Computed values

Ba3Sr9Al4O16F4 in P422 | r2SCAN shifted to the HSE06 gap | refractive index at long wavelengths: 1.77 | electronic permittivity: 3.15 | refractive index at 589 nm: 1.80 | birefringence at long wavelengths: 0.015 | birefringence at 589 nm: 0.017 | Abbe number: 52